Computed values

r2SCAN ΔSCF on r2SCAN+rVV10 geometries run on clean Cu(111) surface, F atom (in F3S, which has no bond to the surface; bonded to S; one of 3 alike) of reacted SF6 (split into F3S (with no bond to the surface) and 3 × F (on Cu)), surface coverage 1.14 nm⁻² (remark: not checked against measurements; other products may be lower) finished: F 1s initial-state shift vs. S-bound F in SF6(g), adsorbate-free surface work function added = 0.63 eV
r2SCAN ΔSCF on r2SCAN+rVV10 geometries run on amorphous Al2O3 surface at a coverage of 7.2 F atoms per nm², F atom (bonded to Al of the surface) of intact adsorbed NF3, surface coverage 0.90 nm⁻² (remark: not checked against measurements; one small patch, and a learned potential made the glass; the surface is metastable, as it has a lower form; partly dissociated, with a bond stretched by over 18%; at best metastable, as a reacted form is lower) finished: F 1s CLS in the initial-state approximation, relative to F bonded to N in isolated NF3 molecules = 0.48 eV
r2SCAN ΔSCF on r2SCAN+rVV10 geometries run on β-Si3N4 (0001) facet functionalized with NH2 at 6.0/nm² and NH at 6.0/nm², F atom (in F5Mo; bonded to Mo; F-Mo 1.91 Å) of the adsorbed product of the step N-H* + MoF6 → N-MoF5* + HF, surface coverage 0.67 nm⁻² (remark: not checked against measurements; the product may have lower forms) finished: F 1s CLS in the initial-state approximation, relative to F bonded to Mo in isolated MoF6 molecules = -5.20 eV
r2SCAN ΔSCF on r2SCAN+rVV10 geometries run on bare Si(100) p(2×2) surface with tilted dimers, F atom (in F3S; bonded to S; F-S 1.61 Å) of reacted SF6 (split into F3S (on Si) and 3 × F (on Si)), surface coverage 0.85 nm⁻² (remark: not checked against measurements; other products may be lower) finished: F 1s CLS in the initial-state approximation, relative to F bonded to S in isolated SF6 molecules = -0.53 eV